First-principles data

crystal & symmetry & system & theory & enthalpy of formation [eV/atom] \\
\hline
tetragonal CePd2Ga2 & No. 129 & - & DFT-r2SCAN & -0.8 \\
Fe$_{3}$Ni$_{3}$Pt$_{2}$ & Pmmm & - & DFT-r2SCAN & -0.2 \\
GaGe$_{26}$Te$_{27}$ & Fm$\bar{3}$m & - & HSEsol & -0.1 \\
K4Fe2O5 & P21/c & - & r2SCAN+U & -1.7 \\
BaZrN$_{2}$ & P4/nmm & - & r2SCANh & -1.5 \\
Tl2BiAs & I-42d & - & r2SCAN+rVV10 & 0.2 \\
TiMn2Ga5 & I4/mmm & - & DFT-r2SCAN & -0.3 \\
Rb$_{8}$Li$_{8}$Mg$_{7}$CrO$_{16}$ & P1 & - & DFT-r2SCAN & -2.0 \\
ScTi$_{3}$N$_{4}$ & Cmmm & - & DFT (LDA) & -2.2 \\
Ga35RuN36 & Cm & - & DFT-r2SCAN & -0.6 \\
wolframite-type GaTaO4 & P2/c & - & DFT-HSE06 & -2.5 \\
In2HfI6 & R-3 & - & r2SCAN+rVV10 & -0.8 \\
CdGeI$_{4}$ & C2/m & - & r2SCAN+rVV10 & -0.5 \\
silver zinc phosphate & P2$_{1}$/c & - & DFT-r2SCAN & -1.8 \\
CaPtP & Pmc2$_{1}$ & - & DFT-r2SCAN & -1.3 \\
Nb$_{4}$As$_{3}$ & Cmcm & - & DFT-r2SCAN & -0.7 \\
CuAl31Bi16Sb16 & C2 & - & r2SCAN+rVV10 & -0.1 \\
CaMg$_{4}$Au$_{2}$ & P4$_{2}$/mnm & - & DFT-r2SCAN & -0.5 \\
Ta$_{2}$Al$_{4}$C$_{5}$ & R$\bar{3}$m & - & DFT-r2SCAN & -0.3 \\
HgCd$_{4}$O$_{5}$ & R$\bar{3}$m & - & DFT-r2SCAN & -1.1 \\
antimony mononitride & Cmc2$_{1}$ & without spin polarization & r2SCAN+rVV10 & 0.3 \\
Ru$_{2}$B$_{3}$ & P6$_{3}$/mmc & - & DFT (LDA) & -0.4 \\
Bi$_{8}$ScIn$_{7}$O$_{24}$ & P1 & - & r2SCANh & -1.6 \\
LaMg$_{4}$Ir & P$\bar{6}$2m & - & DFT-r2SCAN & -0.3 \\
K3Ta2O7 & I4/mmm & - & DFT-r2SCAN & -2.6 \\
L21 MgNi$_{2}$Sb & - & - & DFT-r2SCAN & -0.2 \\
SrNi$_{2}$Cd & Pmma & - & DFT-PBEsol & -0.1 \\
niobium monoboride & Fm$\bar{3}$m & without spin polarization & DFT-r2SCAN & -0.7 \\
CdSc2Se4 & Fd-3m & - & r2SCAN+rVV10 & -1.6 \\
W$_{5}$N$_{6}$ & P6$_{3}$/mcm & - & DFT-r2SCAN & -0.5 \\
AcAl$_{12}$ & I4/mmm & - & DFT-r2SCAN & -0.1 \\
Ruddlesden–Popper Ba$_{3}$Zr$_{2}$O$_{7}$ & - & without spin polarization & r2SCAN+rVV10 & -3.5 \\